First-principles data

At the OFR2 level, Ga at the Si position (5-fold site) in lanthanum vanadium iridium silicide La2VIr4Si3 (No. 115) (on 1 of 9 sublattice sites) shows a density of states within about 0.4 eV of the Fermi level of 0.661 states/eV per atom, a spin polarisation near the Fermi level of -4.86 %, a net spin moment of the cell of 2.556 μB and a largest spin moment on one atom of 0.666 μB.
At the TASK level, ordered Hf0.25Zr0.75P (No. 221) shows a density of states within about 0.4 eV of the Fermi level of 0.408 states/eV per atom.
At the r2SCAN+SOC level, ordered Sr0.25Ca0.75Zn2 (No. 8) shows a density of states within about 0.4 eV of the Fermi level of 0.502 states/eV per atom.
According to HSE06 hybrid DFT, YB2C2 (No. 140) has a density of states within about 0.4 eV of the Fermi level of 0.150 states/eV per atom.
According to DFT-LDA, CdWSe4 (Pnc2) has a density of states within about 0.4 eV of the Fermi level of 0.431 states/eV per atom.
According to HSE06 hybrid DFT, Fe at the Co position in Sc-Co-In compound Sc3CoIn (No. 194) (on 1 of 6 sublattice sites) has a density of states within about 0.4 eV of the Fermi level of 0.596 states/eV per atom.
At the HSE06+D3(BJ) level, a neutral Se monovacancy (site 1 of 3) in palladium niobium selenide PdNb2Se6 (No. 12) (45 atoms per supercell) shows a density of states within about 0.4 eV of the Fermi level of 0.205 states/eV per atom.
According to rVV10, the tantalum niobium tungsten sulfide Ta2NbWS8 (No. 187) has a density of states within about 0.4 eV of the Fermi level of 0.516 states/eV per atom.
At the r2SCAN+rVV10 level, Ge2Se3 (No. 166) shows a density of states within about 0.4 eV of the Fermi level of 0.413 states/eV per atom.
At the GAM level, the Ru-Pt-Al compound Ru2PtAl3 (No. 65) shows a density of states within about 0.4 eV of the Fermi level of 0.391 states/eV per atom.
At the DFT (PBEsol) level, a neutral Zr vacancy in Zr2Ta3Ir (P63/mmc) (36-atom cell) (remark: doubtful: the average over energy may be far from the value at the Fermi level itself, and can even change the other way) shows a density of states within about 0.4 eV of the Fermi level of 0.888 states/eV per atom.
At the r2SCAN+rVV10 level, a neutral Mg monovacancy (site 2 of 3) in magnesium chromium nickel oxide Mg6CrNiO8 (No. 123) (32 atoms per supercell) shows a density of states within about 0.4 eV of the Fermi level of 0.005 states/eV per atom, a net spin moment of the cell of 10 μB and a largest spin moment on one atom of 2.609 μB.
At the r2SCAN meta-GGA level, the sodium cadmium oxide NaCd7O8 (No. 69) (dopants close together) shows a density of states within about 0.4 eV of the Fermi level of 0.544 states/eV per atom and an interaction energy of the pair (negative for attraction) of 0.105 eV.
According to r2SCAN meta-GGA, Mg substituting for Pb in Zr5Pb3Sb (P63/mcm) (1 in 12) has a density of states within about 0.4 eV of the Fermi level of 0.555 states/eV per atom.
According to HSE06 hybrid DFT, the Y-Ag-Ga compound Y2Ag2Ga3 (No. 12) has a density of states within about 0.4 eV of the Fermi level of 0.360 states/eV per atom.
According to DFT (PBEsol), Ti (P6/mmm) has a density of states within about 0.4 eV of the Fermi level of 1.151 states/eV per atom.
According to HSE06 hybrid DFT, a neutral Y vacancy in YZrPSe (R3m) (28-atom cell) has a density of states within about 0.4 eV of the Fermi level of 0.291 states/eV per atom.
At the DFT (PBEsol) level, As at the P position (next to 3 Pd) in lanthanum platinum palladium phosphide La2PtPdP2 (No. 187) (on 1 of 8 sublattice sites) shows a density of states within about 0.4 eV of the Fermi level of 0.398 states/eV per atom.
According to DFT (PBEsol), the palladium telluride PdTe2 (No. 62) has a density of states within about 0.4 eV of the Fermi level of 0.453 states/eV per atom.
At the DFT (PBEsol) level, O at the N position in Sc3GeN2 (No. 194) (on 1 of 12 sublattice sites) shows a density of states within about 0.4 eV of the Fermi level of 0.234 states/eV per atom.
According to HSE12s, Al at the Mg position (next to 12 Mg) in Mg-Cu-Bi compound Mg14CuBi (No. 187) (dopant: Al, 7.14%) has a density of states within about 0.4 eV of the Fermi level of 0.355 states/eV per atom.
According to HSE12s, NiAs-type SnCu has a density of states within about 0.4 eV of the Fermi level of 0.267 states/eV per atom.
At the DFT-LDA level, the nickel aluminum silicide Ni2AlSi3 (No. 20) shows a density of states within about 0.4 eV of the Fermi level of 0.209 states/eV per atom.
According to HSE06 hybrid DFT, the Ti-Au-Al compound TiAuAl (No. 107) has a density of states within about 0.4 eV of the Fermi level of 0.391 states/eV per atom.